Simulation summary

tetragonal Fe<sub>5</sub>SiB<sub>2</sub>(110) surface [I4/mcm, No. 140]; r²SCAN; surface formation energy 2.43 J m⁻²
B2 RuGa(211) surface [Pm-3m, No. 221]; r²SCAN; surface formation energy 2.16 J m⁻²
boron subarsenide (B<sub>6</sub>As), (10-14) surface plane; r²SCAN (remark: may be polar); surface formation energy 2.75 J m⁻²
monoclinic Ta<sub>2</sub>Nb<sub>2</sub>C<sub>3</sub>(201) surface [C2/m, No. 12]; r²SCAN; surface formation energy 2.36 J m⁻²
HgBeTe2 [I-42d, tetragonal], (001) face; r²SCAN; surface formation energy 0.36 J m⁻²
orthorhombic Li<sub>3</sub>La<sub>2</sub>Ni<sub>2</sub>(010) surface [Cmmm, No. 65], treated as non-magnetic; r²SCAN; surface formation energy 0.46 J m⁻²
NiAs-type titanium monoantimonide(11-24) surface [P6<sub>3</sub>/mmc, No. 194]; r2SCAN+rVV10; surface formation energy 1.39 J m⁻²
HfRe [Pm-3m], (310) surface; r²SCAN; surface formation energy 2.89 J m⁻²
AgZnInTe3 [C2221], (301) surface; r2SCAN+rVV10; surface formation energy 0.44 J m⁻²
orthorhombic Ba<sub>2</sub>La<sub>2</sub>O<sub>5</sub>(141) surface [Pnma, No. 62]; r²SCAN; surface formation energy 0.74 J m⁻²
hexagonal ScFe<sub>3</sub>Si<sub>2</sub>(11-21) surface [P6/mmm, No. 191]; r²SCAN; surface formation energy 2.11 J m⁻²
orthorhombic TiGe<sub>2</sub> (titanium digermanide) [Cmcm, No. 63], (021) surface plane; r²SCAN; surface formation energy 1.06 J m⁻²
tetragonal CaGeN(111) surface [P4/nmm, No. 129]; r²SCAN; surface formation energy 0.71 J m⁻²
orthorhombic Ti<sub>8</sub>Rh<sub>7</sub>Al<sub>15</sub>(031) surface [Imm2, No. 44]; r²SCAN; surface formation energy 2.12 J m⁻²
Ca4P2O [I4/mmm], (103) surface; r2SCAN+rVV10; surface formation energy 1.07 J m⁻²
monoclinic Cu<sub>2</sub>CdSiSeS<sub>3</sub>(11-2) surface [Cm, No. 8]; r2SCAN+rVV10; surface formation energy 0.68 J m⁻²
tetragonal Rh<sub>4</sub>Pd<sub>5</sub>(411) surface [I4/mmm, No. 139]; r²SCAN; surface formation energy 1.97 J m⁻²
triclinic V<sub>13</sub>Re<sub>2</sub>(010) surface [P-1, No. 2]; r²SCAN; surface formation energy 2.88 J m⁻²
tetragonal Li<sub>2</sub>MgGeTe<sub>4</sub>(114) surface [I-42m, No. 121]; r²SCAN; surface formation energy 0.36 J m⁻²
tetragonal Zr<sub>5</sub>AlSn<sub>2</sub>(101) surface [I4/mcm, No. 140]; GGA-PBEsol; surface formation energy 1.78 J m⁻²
rhombohedral InGeS(0001) surface [R-3m, No. 166]; r2SCAN+rVV10; surface formation energy 0.13 J m⁻²
MnIrBr6 [C2/m], (110) surface; r²SCAN; surface formation energy 0.03 J m⁻²
orthorhombic S (sulfur) [Pnnm, No. 58], (110) surface plane; r2SCAN+rVV10; surface formation energy 0.13 J m⁻²
trigonal ordered CdSe<sub>0.8</sub>S<sub>0.2</sub>(10-10) surface [P3m1, No. 156]; r2SCAN+rVV10; surface formation energy 0.45 J m⁻²